DFT results

According to DFT (r2SCAN), NaLiSrSiO4 (#82) has a shear modulus G of 48 GPa and an E of 123 GPa.

According to r2SCAN+rVV10, a P6_3/mmc Ru(10-11)/Fd-3m C(100) stack (remark: this method failed a lab check: work of separation) has a work of separation W_sep of 4.93 J m⁻².

At the DFT (r2SCAN) level, WSi2 on CdTe(110) shows an interfacial energy per unit area (γ_int) of 2.35 J m⁻².

According to DFT (r2SCAN), a TiN/Si(110) Schottky contact has an interfacial energy per unit area (γ_int) of 1.94 J m⁻².

In the lab, TeO3 (R-3c) shows a density of 5.07 g/cm³. According to r2SCAN+rVV10, TeO3 (#62) has a ρ_calc of 6.26 g/cm³, an energy relative to competing phases of 20 meV/atom and a cohesive energy Ec of 3.76 eV atom⁻¹.

According to hybrid DFT (HSE06), CaPdO3 (#62) has a calculated lowest direct bandgap of 1.70 eV.

At the r2SCAN+rVV10 with HSE06 band edges level, a Pnnm PtGe2(101)/Fd-3m C(111) Schottky contact (remark: this method failed a lab check: a barrier's change between two metals on one substrate) shows a barrier height ΦBn of 4.31 eV and a barrier height ΦBp of 0.993 eV.

According to DFT (r2SCAN), PdSn5O12 (#10) has an incompressibility of 206 GPa.